DFT results

Q: What does r²SCAN+rVV10 give for a surface Hf atom (bonded to 6 O, and to O of the adsorbate; 1.6 Å below the adsorbate-free surface's top heavy atom) beside the adsorbed product of the step O-H* + Ir(acac)3 → O-Ir(acac)2* + Hacac on (-111)-oriented monoclinic HfO2 after surface hydroxylation (2.3 × 10¹⁴ terminal and 2.3 × 10¹⁴ bridging OH groups/cm²) (coverage 0.76 per nm²) (remark: the product may have lower forms)?
A: The shortest bond length Hf-O is 2.05 Å, the longest bond length Hf-O is 2.28 Å and the bond length Hf-O (to the adsorbate) is 2.35 Å.